Calculated properties

When a (10-10)-oriented film of Ti (with a thickness of about 13 Å) is calculated with r²SCAN, the density of states within about 0.2 eV of the Fermi energy is 1.101 states/eV per atom. When Zn2CaSi2 (1 0 0) (space group No. 44) (slab thickness = 8.2 Å) is calculated with PBE+D3(BJ), the density of states within about 0.2 eV of the Fermi energy is 0.352 states/eV per atom. We ran GGA-PBE on the (0001) surface of hcp Pb (space group P63/mmc) (17.9 Å film) and found that its density of states within about 0.2 eV of the Fermi energy is 0.533 states/eV per atom. We ran LDA on SnCuAg2 (0 1 0) (space group No. 11) (slab thickness = 4.5 Å) and found that its density of states within about 0.2 eV of the Fermi energy is 0.510 states/eV per atom.